Simulation summary

Formula	Symmetry	Case	Theory	Remark	Substitution energy E_sub [eV]
Ca₃As₂P	No. 189	Sc_Ca center (site 2 of 2), 1/18 substitution	PBEsol	-	-0.1
GeSiCSn	No. 26	Sb_Sn center, 1/8 substitution	PBEsol	-	0.8
ordered W₀.₈₇₅Mo₀.₁₂₅	No. 166	Nb_Mo center, 1/4 substitution	HSE06	doubtful	-0.5
LaIrSn	No. 157	As_Sn center, 1/9 substitution	r2SCAN+SOC	doubtful: it includes the strain energy of another functional's geometry	-0.2
Cd₂ZnTe₃	No. 1	vanadium atom occupying a zinc lattice site (site 2 of 2), 1/4 substitution	LDA	doubtful: it includes the strain energy of another functional's geometry	1.8
Sr₂CoReO₆	No. 14	N_O center (site 1 of 3), 1/24 substitution	r2SCAN+rVV10	not the ground state; doubtful: it includes the strain energy of another functional's geometry	2.6
ZrPtSi	No. 62	In_Si center, 1/8 substitution	PBEsol	-	2.3
delafossite YCuO₂	No. 166	Sc_Cu center, 1/7 substitution	r2SCAN	-	-1.4
BaPtPd₂Ga₄	No. 166	In_Ga center (13-fold site), 1/16 substitution	r2SCAN	-	0.2
BeCdZn₂S₄	No. 160	Sb_S center (next to 1 Be and 3 Zn), 1/16 substitution	PBEsol	-	3.5
Ta₃Nb₂Mo₂P₇	No. 156	Zr_Nb center (site 2 of 2), 1/6 substitution	r2SCAN	-	-0.3
Ti₄IrAu	No. 123	Pt_Ir center, 1/4 substitution	HSE06	-	0.3
CrB-type NbB	No. 63	Mg_Nb center, 1/14 substitution	r2SCAN+D3(BJ)+SOC	-	2.5
Mo₃B₂	No. 127	As_Mo center (6-fold site), 1/18 substitution	r2SCAN	-	3.5
CaLa5S8	I-4	Sr substituting for La (site 1 of 2), 1 in 10	r2SCAN	-	-0.3
Mn₂Zn₅Ga	No. 55	In_Ga center, 1/4 substitution	PET-OMat-S (machine-learned potential)	-	0.8